First-principles data

formula & functional & remark & result \\
\hline
AlInP2 (001) [zincblende (100)]/CaTe (100) stack & r2SCAN+rVV10 & - & separation work 0.505 J/m2; shortest interfacial contact distance 2.87 angstrom; interface dipole barrier 0.587 eV \\
V2B3 (010)/TiO (20-1) stack & r2SCAN+rVV10 & - & separation work 5.78 J/m2; shortest interfacial contact distance 2.01 angstrom; work function difference (film minus the substrate) 1.46 eV \\
Au (100)/BiInO3 (110) stack & r2SCAN+rVV10 & this method failed a lab check: work of separation & separation work 0.618 J/m2 \\
BaF2 (110)/ScNiBi (110) stack & r2SCAN+rVV10 & - & separation work 0.964 J/m2; shortest interfacial contact distance 2.01 angstrom; interface dipole barrier -1.38 eV \\
WS2 (0001)/Bi2Te2Se (0001) stack & r2SCAN+rVV10 & - & separation work 0.258 J/m2; shortest interfacial contact distance 3.54 angstrom; interface dipole barrier 0.0668 eV \\
YCuO2 (10-10)/CaH2 (001) stack & r2SCAN+rVV10 & - & separation work 1.08 J/m2; shortest interfacial contact distance 1.96 angstrom; interface dipole barrier 0.771 eV \\
LaH2 (111)/KNdTe2 (10-11) stack, lattice match 4 & r2SCAN+rVV10 & this method failed a lab check: work of separation & separation work 0.595 J/m2 \\
Sr2NBr (0001)/GaAs (111)B stack, lattice match 2 & r2SCAN+rVV10 & - & separation work 0.391 J/m2; shortest interfacial contact distance 2.61 angstrom; interface dipole barrier -0.199 eV \\
Pt (100)/BeAl2O4 (100) stack & r2SCAN+rVV10 & this method failed a lab check: work of separation & separation work 1.98 J/m2 \\
YNiBi (100)/BaSnO3 (100) stack & r2SCAN+rVV10 & - & separation work 2.01 J/m2; shortest interfacial contact distance 1.89 angstrom; interface dipole barrier 0.422 eV \\
AlInAs2 (001) [zincblende (100)]/Ba2ZnN2 (001) stack & r2SCAN+rVV10 & - & separation work 1.29 J/m2; shortest interfacial contact distance 2.14 angstrom; interface dipole barrier 3.09 eV \\
cubic ZrO2 (110)/Nb2O5 (100) stack & r2SCAN+rVV10 & - & separation work 2.15 J/m2; shortest interfacial contact distance 1.93 angstrom; interface dipole barrier -2.77 eV \\